Calculated properties

Crystal	Case	Theory	Remark	Result
amorphous InGaZnO4	reaction In-O + HCl → In-Cl + H-O of one molecule with one In-O bond, at one 2.09 Å bond picked for a low transition state and for a low product, with the attacked In bonded to 5 O, and the leaving O to 1 Zn and 2 In at angles of 93° and 132° to the bond	PBE0-D3(BJ) on r2SCAN+rVV10 geometries	the same calculation in r2SCAN+rVV10 missed its lab check on reaction energies; a learned potential made the glass; other bonds change too; the search is unsure in glasses with a metal; the molecule falls apart with no barrier; includes a lasting rearrangement of the glass	reaction energy (from the free gas and the empty glass, negative if favourable) -0.67 eV
reaction AlH(hfac)* → Al(hfac)* + H* on Cu(111)	hfac: hexafluoroacetylacetonate	RPBE//rev-vdW-DF2	this method puts whole depositions too far uphill	reaction energy (each species adsorbed separately) -0.25 eV
reaction BH₃* + F* → BH₂* + HF* on the Pt(111) surface	-	optB88-vdW//rev-vdW-DF2	not checked against measurements	reaction energy (each species adsorbed separately) -0.66 eV
bare tetragonal SrTiO3(001), SrO-ended	etch step PF3(g) → F (on 3 Sr and 1 Ti) + PF2 (on 1 O and 2 Sr), with the surface's Ti-O, Sr-O and Sr-O parted (PF3 breaking its P-F bond), 1.21 nm² cell	ωB97M-V//r2SCAN+rVV10	not checked against measurements	reaction energy (from the separated reactants to the product) -3.09 eV
dissociation step *Hf(CH₂)(CH₃) → *Hf(CH₃) + *CH₂ on the (100) facet of HfN terminated by both Hf and N	-	rev-vdW-DF2	this method puts whole depositions too far uphill	reaction energy (each species adsorbed separately) 1.52 eV
a-Ga₂O₃	reaction Ga-O + H2 → Ga-H + H-O of one molecule with one Ga-O bond, for one representative 1.84 Å Ga–O bond, attacked Ga coordinated by 5 O, leaving O by 3 Ga, at 99° and 129° to the breaking bond	rev-vdW-DF2 on r2SCAN+rVV10 geometries	the same calculation in r2SCAN+rVV10 missed its lab check on reaction energies; a learned potential made the glass; the search is unsure in glasses with a metal; reducing the cations instead may be far more favourable; the attacked bond doesn't fully break	reaction energy (from the free gas and the empty glass, negative if favourable) 0.99 eV
the reaction Al(hfac)I* → Al(hfac)* + I* on Al/Cu-terminated η2-CuAl(001) (axes b < c < a)	hfac: hexafluoroacetylacetonate	r2SCAN+rVV10//rev-vdW-DF2	this method puts whole depositions too far uphill	reaction energy (each species adsorbed separately) 0.56 eV
the reaction CH3OH* → CH2OH* + H* on Mo(110) precovered with 2.9 (CH3)3CN per nm²	1.75 nm² cell	rev-vdW-DF2	not checked against measurements	reaction energy (each species adsorbed separately) -0.71 eV
the reaction Ir(EtCp)* → Ir(cyclo[C(CH2CH2)CHCHCHCH])* + H* on Ir(100)	-	RPBE//rev-vdW-DF2	this method puts whole depositions too far uphill; an adsorbate's ring lies on the surface, and has nearly left its metal	reaction energy (each species adsorbed separately) 0.32 eV
reaction RhCl(PF₃)₂* + B* → Rh(PF₃)₂* + BCl* on the Rh(100) surface	-	optB88-vdW//rev-vdW-DF2	this method puts whole depositions too far uphill; a bond is so stretched that an adsorbate may be little more than its pieces; a ligand is bound by another atom than usual	reaction energy (each species adsorbed separately) 0.37 eV
the reaction SiClF2* → SiClF* + F* on Si-terminated ZrSi2(021) (axes c < a < b)	-	optB88-vdW//rev-vdW-DF2	not checked against measurements	reaction energy (each species adsorbed separately) 0.00 eV
bare (101̄0) surface of AlN	etch step SF4(g) → 2 F (each on 1 Al) + SF2 (on 1 N), with the surface's Al-N formed, and Al-N parted (SF4 breaking its S-F bond), lateral cell size: 0.93 nm²	HSE06-D3(BJ)//r2SCAN+rVV10	not checked against measurements; crowded by its periodic images	reaction energy (from the separated reactants to the product) -5.94 eV
reaction Al(CH3CH(CH2)CH3)2(Me-amd)* → Al(CH3CH(CH2)CH3)2* + Me-amd* on Al/Cu-terminated θ-CuAl2(101)	Me-amd: N,N'-dimethylacetamidinate	r2SCAN+rVV10//rev-vdW-DF2	this method puts whole depositions too far uphill	reaction energy (each species adsorbed separately) 0.08 eV
the reaction Si3H8* → SiH3SiH2SiH2* + H* on Si-terminated PtSi(011) (axes b < a < c) precovered with 3.8 CH2CHCH2 per nm²	1.58 nm² cell	RPBE//rev-vdW-DF2	not checked against measurements	reaction energy (each species adsorbed separately) -0.40 eV
B- and P-doped silica glass with B:P:Si = 3:2:14 (simulated as Si₂₈B₆P₄O₇₅)	reaction B-O + H2S → B-SH + H-O of one molecule with one B-O bond, lowest among the bonds of this kind examined	PBE0-D3(BJ) on r2SCAN+rVV10 geometries	the same calculation in r2SCAN+rVV10 missed its lab check on reaction energies; the glass is a bond-switching model	reaction energy (from the free gas and the empty glass, negative if favourable) -0.13 eV
amorphous La2Si2O7	reaction Si-O + NH3 → Si-NH2 + H-O of one molecule with one Si-O bond, lowest found in a search over such bonds	r2SCAN+rVV10	this method missed its lab check on reaction energies; a learned potential made the glass; the search is unsure in glasses with a metal	reaction energy (from the free gas and the empty glass, negative if favourable) -0.31 eV
Ni(111) with 1.2 F/nm² on the terrace	etch step *Ni + *F → NiF(g) (the Ni is an adatom, and takes F from the terrace), in-plane supercell area: 0.83 nm2	rev-vdW-DF2//r2SCAN+rVV10	not checked against measurements	reaction energy (to the adsorbed products, before desorption) -0.16 eV
amorphous ZrO2	reaction Zr-O + HBr → Zr-Br + H-O of one molecule with one Zr-O bond, at one 2.18 Å bond picked as typical, with the attacked Zr bonded to 7 O, and the leaving O to 3 Zr at angles of 102° and 103° to the bond	rev-vdW-DF2 on r2SCAN+rVV10 geometries	the same calculation in r2SCAN+rVV10 missed its lab check on reaction energies; a learned potential made the glass; other bonds change too; the search is unsure in glasses with a metal; the attacked bond doesn't fully break	reaction energy (from the free gas and the empty glass, negative if favourable) 1.67 eV
the reaction CH2CHCCH* → CH2CHCC* + H* on Si/Ti-terminated C54-TiSi2(131) (axes a < b < c)	-	RPBE//rev-vdW-DF2	not checked against measurements	reaction energy (each species adsorbed separately) 0.31 eV
SiHCl₃* → SiHCl₂* + Cl* over RuSi(110) in the CsCl structure type, Ru/Si-terminated, carrying 3.1 PF₃/nm²	periodic surface cell of 0.97 square nanometres	r2SCAN+rVV10//rev-vdW-DF2	not checked against measurements	reaction energy (each species adsorbed separately) -0.77 eV
dissociation of Al(acac)(CH₃)₂* into Al(CH₃)₂* and acac* on Al/Ru-terminated RuAl(110)	acac: acetylacetonate	optB88-vdW//rev-vdW-DF2	this method puts whole depositions too far uphill	reaction energy (each species adsorbed separately) 0.69 eV
dissociation of adsorbed SiI₃ into adsorbed SiI₂ and I on Ni/Si-terminated NiSi(010) (b < a < c setting)	-	r2SCAN+rVV10//rev-vdW-DF2	not checked against measurements; an adsorbate has partly split	reaction energy (each species adsorbed separately) -0.94 eV
a-SiO₂ with OH:Si = 1:6 (Si₃₆O₇₅H₆ cell)	reaction Si-OH + H2S → Si-SH + H2O of one molecule with one Si-OH bond, for cleavage of one typical Si–O bond of length 1.62 Å, Si center bound to 4 O, departing O bound to 1 H and 1 Si, Si–O–H angle 114°	r2SCAN on r2SCAN+rVV10 geometries	the same calculation in r2SCAN+rVV10 missed its lab check on reaction energies; the glass is a bond-switching model	reaction energy (from the free gas and the empty glass, with the by-product removed to the gas, negative if favourable) 0.83 eV
the reaction NH3* + Br* → NH2* + HBr* on W(110)	-	RPBE//rev-vdW-DF2	not checked against measurements	reaction energy (each species adsorbed separately) 1.62 eV